Simulation summary

| compound | symmetry | case | method | mh* (harmonic average over directions) [m₀] |
|---|---|---|---|---|
| Sc3GaO6 | R3 | at 5 GPa | DFT-LDA | 1.244 |